[optB88-vdW//r2SCAN+rVV10] amorphous SiO2 with 4.1 OH per nm², carrying the product of O-H* + Mo(PhEt)2 → O-Mo(PhEt)(PhEt·H)*, reaction Mo(PhEt)(PhEt·H)* + H2 → Mo(PhEt·H)(H2)* + PhEt (with the co-reactant's H-H bond parted), 1.45 nm² cell (remark: not checked against measurements; one patch of a glass that a learned potential made; the precursor's own reaction is doubtful; the slab has a lower form): ΔE_rxn (separated reactants → separated products, surface annealed) = 1.58 eV
[PBE0-D3(BJ)] gas-phase reaction Ni(MeCp)2 + NH3 → Ni(MeCp)(NH2) + MeCpH: absolute wavenumber of the transition state's imaginary normal mode = 424 cm-1, length of the N-H bond being cleaved at the first-order saddle point = 1.650 Å, length of the Ni-C bond being cleaved at the first-order saddle point = 3.316 Å, length of the incipient C-H bond at the first-order saddle point = 1.204 Å, length of the incipient Ni-N bond at the first-order saddle point = 1.906 Å
[scalar-relativistic r2SCAN] an isolated pair of neutral Ca and I atoms, lowest electronic state found: gap from the lowest to the next electron configuration found with the atoms 1.4 Å apart = 0.41 eV, gap from the lowest to the next electron configuration found with the atoms 1.5 Å apart = 0.53 eV
[LAK] MnP-type IrSi (space group Pnma), DFT-r2SCAN optimised structure, b_0 < a_0 < c_0 (remark: the lattice has imaginary phonons at 295 K in one or more functionals): v_F (Fermi-surface average) = 5.03 ×10⁵ m/s
[HISS] interstitial O in amorphous In-Ga-Zn oxide (In:Ga:Zn = 10:1:1), at a site where it rests at charge 0 as a peroxide ion, with O bonded to In at 2.24 Å, Ga at 2.26 Å, In at 2.27 Å, and O bonded to In at 2.14 Å, In at 2.29 Å (remark: a learned potential made the glass; not checked against measurements, and a related check on crystals missed; a single hole may be bound too weakly; one site in one model): (0/-) acceptor level below the conduction band = 0.72 eV, (-/2-) double acceptor level below the conduction band = 1.29 eV, (0/-) acceptor level above the valence band = 2.22 eV, (-/2-) double acceptor level above the valence band = 1.66 eV
[HSE06 on r2SCAN+rVV10 geometries] Pca2₁ HfO2 with Sc on 6.25% and Nb on 6.25% of the cation sites, σ = 0, Hf28Sc2Nb2O64 SQS (one configuration), homogeneous P reversal through P4_2/nmc: calculated VBM–CBM gap (at the transition state) = 4.9 eV
[r2SCAN+rVV10] AlN(10-10), with one F on each top Al and one H on each top N, after replacing 3.2 N per nm² by 3 F each, 0.93 nm² slab cell (remark: a rebuilt layer, which a real surface needn't reach): ΔV_vac relative to the unmodified surface, referenced to the bulk-like potential in the slab interior = 1.12 eV
[r2SCAN] Ru (space group P6_3/mmc), unsupported (0001) film with a thickness of 2.99 nm, made, 14 atomic planes, ordered array of 7.9 O adatoms per nm² on the upper surface, at 300 K, current flow in the [1-100] direction (remark: not checked against measurements; a slightly lower magnetic state may exist): G_ball/W = 51.2 G₀/nm, G_ballistic/A = 1.33 ×10¹⁵ S/m², ballistic conductance per unit area relative to bulk = 0.946, relative conductivity σ/σ_bulk (constant-τ approximation, same τ for both) = 0.740, G_bal/G_bal,clean along the same crystal direction = 0.903
[r2SCAN+rVV10 on rev-vdW-DF2 geometries] bare Co(0001) substrate, ordered monolayer of the thiol C4H10S (R-SH → RS* + ½ H2, R = butyl), 4.76 × 10¹⁴ molecules/cm², 1 per cell (remark: not checked against measurements; uncertain by about 0.2 μB): FM slab spin moment difference, coated minus uncoated = 0.0 μB per molecule
[transition-state theory on HSE06-D3(BJ)//r2SCAN+rVV10] hydroxylated ZrO2(-111) in the monoclinic phase, with 4.5 bridging OH/nm², reaction RuCp2 → Ru(C5H5)* + C5H5* (RuCp2 = bis(cyclopentadienyl)ruthenium), supercell area 1.33 nm², p_gas = 10 Pa (remark: r2SCAN+rVV10 missed its lab check on sticking probabilities; the saddle may be that of another motion; with estimated vibrations): decadic logarithm of the rate coefficient in s⁻¹ for reaction out of the adsorbed state at 250 °C = -8.4
[r2SCAN] substitutional Cu on the Al site at the Σ3 (111)[1-10] symmetric tilt grain boundary of CsCl-type IrAl, energetically preferred site, 0.62 nm² of boundary area per solute atom: nearest Ir neighbor distance of the Cu solute = 2.77 Å, nearest Al neighbor distance of the Cu solute = 3.09 Å, Bader charge of solute Cu = 0.33 e, Voronoi cell volume of the Cu solute = 17.3 Å3
[B3LYP-D4/C-PCM] the first transition state in the aqueous cleavage of the Si-O bond of Si(OH)3-OSi(OH)3 (a cluster model of SiO2) by HF with H3PO4, 3 further explicit waters, etchant at 1 mol/L, its parts already together, associative path; at this point: Si-F forms and H transfer: length of the Si–O bond to the leaving group = 1.641 Å, magnitude of the imaginary wavenumber = 211 cm-1, Si-F distance (forming bond) = 2.208 Å, attack angle relative to the bond to the leaving group = 83 deg
[r2SCAN] non-crystalline Ga2O3, O atom (bonded to 3 Ga; 3.24 Å from the defect) at interstitial H (charge +1; as a hydroxyl; nearest metals Ga at 2.3 Å, Ga at 2.4 Å, Ga at 2.4 Å, Ga at 2.8 Å and Ga at 3.0 Å) (remark: such values missed their lab check; a learned potential made the glass): ¹⁷O QCC (C_Q) = 5.93 MHz, quadrupole asymmetry parameter η = 0.34
[HSE06 ΔSCF on r2SCAN+rVV10 geometries] clean wurtzite ZnO(10-10), Hf atom (in Cl2Hf; bonded to 2 Cl, and to 4 O of the surface) of the adsorbed product of the step HfCl3* → HfCl2* + Cl* (earlier: HfCl4 dissociates at its bond to Cl), adsorbed at a surface density of 0.75 × 10¹⁴ per cm² (remark: its lab check passed, but had no case like this; its calibration, in a metal, may not carry over; the product may have lower forms; less sure for a transition metal in a compound): E_B(Hf 4f7/2) (adsorbate-free surface E_vac = 0, calibrated to one experimental line) = 21.91 eV
[PBEsol ΔSCF on r2SCAN+rVV10 geometries] hydroxylated m-HfO2(-111) slab with 2.3 singly coordinated and 2.3 bridge-bonded OH groups per nm² of surface, C atom (bonded to 3 H and C; one of 6 alike) of intact adsorbed SiH2(NHtBu)2, adsorbed at a surface density of 0.76 × 10¹⁴ per cm² (remark: its lab check passed, but had no case like this): E_B(C 1s) (adsorbate-free surface E_vac = 0, calibrated to one experimental line) = 289.38 eV
[ωB97M-V//ωB97X-D3(BJ)] gas-phase dissociation GeCl3(O2CH)⁻ → GeCl2(O2CH)⁻ (rearranged) + Cl (remark: not checked against measurements): ΔE_diss(0 K) = 1.75 eV
[LAK on r2SCAN geometries] InGaZnO4 (amorphous, low density, 5.24 g/cm³), O atom (bonded to 2 In and 1 Ga; 3.36 Å from the defect) at interstitial H (charge -1; as a hydroxyl; nearest metals Ga at 2.4 Å, Zn at 2.5 Å, Ga at 3.1 Å, Ga at 3.6 Å and Zn at 3.6 Å) (remark: such values missed their lab check; a learned potential made the glass; it may ionize in a larger cell; metals trap two of the electrons, and in HSE06 such forms are almost never as stable as charge +1; includes a lasting rearrangement of the glass): ¹⁷O QCC (C_Q) = 3.54 MHz
[transition-state theory on HSE06-D3(BJ)//r2SCAN+rVV10] a-Si3N4 with 4.3 NH2/nm² and 4.3 NH/nm², H2O adsorbed on a full inhibitor layer of trichloro(propyl)silane (bound by Si(nPr)Cl3 + H* → SiC3H7Cl2* + HCl; 2.6 per nm²), in-plane cell area 1.16 nm² (remark: r2SCAN+rVV10 missed its lab check on layers' densities and losses; one patch of a glass that a learned potential made; the slab has a lower form): log10 of the molecular desorption rate constant in s⁻¹ at 150 °C = 12.7
[PBEsol with a finer k-mesh on r2SCAN+rVV10 geometries] wurtzite AlN(0001) capacitor with short-circuited Pt(001) electrodes, idealized single-domain stack with sharp interfaces, film of 8 cation planes, its in-plane lattice imposed on cubic close-packed Pt (remark: the same calculation in HSE06 missed its lab check): electron injection barrier at the electrode from which the polarization points away = 2.97 eV, E_C − E_F at the interface that the polarisation points towards = 3.10 eV, depth of the valence-band maximum below the electrode Fermi level (P away from the interface) = 1.26 eV, hole barrier height for polarization directed toward the interface = 1.13 eV
[RPBE//rev-vdW-DF2] reaction Ta(N(CH3)2)2(NH2)* → Ta(N(CH3)2)(NH2)* + N(CH3)2* on N-terminated ε-TaN(10-11): activation barrier relative to the adsorbed reactant = 0.57 eV
[transition-state theory with Eckart tunneling on r2SCAN-D4//ωB97X-D3(BJ)] the gas-phase reaction Si(CH3)3(N(CH3)2) + cyclo[NHSiH2NHSiH2] → Si(CH3)3(cyclo[NSiH2NHSiH2]) + HN(CH3)2, second reactant: a molecular model of a silazane ring of two Si; surface modeled: silicon nitride (remark: not checked against measurements; a structure keeps a stray imaginary mode): log₁₀ of the rate coefficient in cm³ molecule⁻¹ s⁻¹ at 100 °C in the high-pressure limit = -30.6, log₁₀ of the rate coefficient in cm³ molecule⁻¹ s⁻¹ at 200 °C in the high-pressure limit = -27.6, log₁₀ of the rate coefficient in cm³ molecule⁻¹ s⁻¹ at 300 °C in the high-pressure limit = -25.5, log₁₀ of the rate coefficient in cm³ molecule⁻¹ s⁻¹ at 400 °C in the high-pressure limit = -24.1
[r2SCAN ΔSCF on r2SCAN+rVV10 geometries] bare, unpassivated (100) TiN, surface Ti atom (bonded to 5 N, and to Pt of the adsorbate; 0.2 Å above the adsorbate-free surface's top heavy atom) beside intact adsorbed Pt(MeCp)Me3, adsorbed at a surface density of 0.86 × 10¹⁴ per cm² (remark: its lab check passed, but had no case like this; partly dissociated, with a bond stretched by over 18%; its calibration, in a metal, may not carry over): Ti 2p3/2 XPS peak position on a Fermi-referenced binding-energy scale calibrated with one measured line = 455.44 eV
[PBEsol + Boltzmann transport] single Cl atom adsorbed on the bcc W(100) surface in each periodic cell, lateral cell area of 161 Å² (remark: the same calculation in r2SCAN missed its lab check; the bare face reconstructs in this cell): complement of the specularity parameter, 1 - p (0 for specular scattering) = 0.569, surface-scattering contribution to the resistivity–thickness product per surface, thick-film limit = 9.85 μΩ cm nm, σ_diff per defect = 14.6 Å², Δ(ρd) at 1 defect/nm², relative to the clean surface = 2.52 μΩ cm nm
[r2SCAN] Cu, Cu-vacancy-assisted migration of Cu-site Ru, path: the lowest for long-range travel (remark: a rival form or path lies close; the same calculation in PBEsol missed its lab check): migration volume ΔV_m = ∂E_m/∂P = 1.1 Å3, dE_m/dε for in-plane biaxial strain, (111) plane (ε > 0 in tension, min. over orientations) = -38 meV/%, strain derivative of the migration barrier for biaxial strain in the (111) plane (tensile positive), maximum over orientations = 9 meV/%, min. dE_m/dε over orientations (uniaxial stress ∥ [100], tensile ε > 0) = -75 meV/%, largest (most positive) strain coefficient of the migration energy among orientations, under uniaxial tension along [100] = 35 meV/%
[r2SCAN] amorphous InGaZnO_x (In/Ga/Zn molar ratio 4/2/3), O atom (bonded to 2 In, 1 Ga and 1 Zn; 2.83 Å from the defect) at an O vacancy (charge +2; the missing O was bonded to 4 In; nearest metals In at 2.3 Å, In at 2.3 Å, In at 2.6 Å, In at 2.6 Å and In at 3.3 Å) (remark: such values missed their lab check; a learned potential made the glass; the sign means little, as η is near 1): ¹⁷O QCC (C_Q) = -3.14 MHz, quadrupole asymmetry parameter η = 0.94
[B2GP-PLYP-D3(BJ)//ωB97X-D3(BJ)] H atom elimination from GaHCl upon gas-phase electron capture to leave the GaCl⁻ anion (remark: not checked against measurements): E_th (thermochemical, 0 K) = 0.74 eV
[rev-vdW-DF2//r2SCAN+rVV10] ZrO2(-111) (monoclinic, fluorinated surface, 18.0 F/nm²), reaction Zr(C2H5)4* → Zr vacancy + Zr(C2H5)4(g) at a top Zr atom (originally bonded to already come out onto the surface, 6.4 Å from its site, and has 6 F), reconstructed surface, 1.33 nm² cell (remark: not checked against measurements; includes a rearrangement of the surface; the surface has many rebuilt forms, and lower ones may exist; the surface is metastable, as it has a lower form): energy to desorb the etch product = 1.69 eV
[ωB97M(2)//PBE0-D3(BJ)] the gas-phase reaction WCl5(NH2Me) → WCl5 + MeNH2 (remark: this method missed its lab check; spin-orbit coupling is treated only roughly): bond dissociation enthalpy at 298 K = 136.2 kJ mol⁻¹
[ωB97M-V//ωB97X-D3(BJ)] abstraction HfI4(g) + H(g) → HfI3(g) + HI(g) (remark: this method missed its lab check on transition metals' reaction enthalpies; strong spin-orbit coupling is left out): ΔH_rxn at 298 K = 45.6 kJ mol⁻¹, free enthalpy of reaction Δ_rG at 100 °C and 1 bar = 22.0 kJ mol⁻¹, free enthalpy of reaction Δ_rG at 200 °C and 1 bar = 15.4 kJ mol⁻¹, free enthalpy of reaction Δ_rG at 300 °C and 1 bar = 9.0 kJ mol⁻¹, free enthalpy of reaction Δ_rG at 400 °C and 1 bar = 2.7 kJ mol⁻¹
[ωB97X-D3(BJ)] [HfCl4···cyclo-(OSiH2OSiH2OSiH2OSiH2)]‡ transition state on the gas-phase pathway to Hf(OSiH2OSiH2OSiH2OSiH2Cl)Cl3, singlet path; second reactant: a molecular model of a siloxane ring of four Si; surface modeled: silica (remark: another of the model's groups binds in the highest saddle, which may lie too low): Si-Cl distance (forming bond) = 2.21 Å, MBO(Si···Cl) for the bond being formed = 0.86
[CCSD(T)//PBE0-D3(BJ)] gas-phase reaction GeMe2(OH)2 → GeMe(OH)2 + Me: bond dissociation enthalpy at 298 K = 342.0 kJ mol⁻¹
[r2SCAN + a Boltzmann size-effect model] L12 Pt3Ag, (110)-oriented single crystal, current in the (110) plane at 90° to [001], completely diffuse boundary scattering at the surfaces (remark: not checked against measurements; its bulk resistivity comes from a calculation that missed its lab check): 295 K resistivity of a square nanowire, 5 nm × 5 nm cross-section = 20.2 micro-ohm cm, 295 K resistivity of a square nanowire, 10 nm × 10 nm cross-section = 15.3 micro-ohm cm, 295 K resistivity of a square nanowire, 20 nm × 20 nm cross-section = 12.4 micro-ohm cm